First-principles data

Task: estimate the rSCAN result for Ga4Sc2ZrHfSb4 (#107) (remark: doubtful: it includes the strain energy of another functional's geometry).
Answer: E_mix (ref. HfSc3Ga4Sb4 and HfZr3Ga4Sb4, both I4mm) 17.61 meV per atom